First-principles data

Formula & Case & Functional & Remark & E_seg vs. substitutional solute in bulk Rh (E_seg < 0: segregation favored) [eV] \\
\hline
phosphorus impurity at the CSL Σ5 (310)[001] symmetric tilt boundary in fcc rhodium & substitutional at a Rh site 0.6 Å from the GB plane, one solute per 0.91 nm² & r²SCAN & this method missed its lab check & -1.41 \\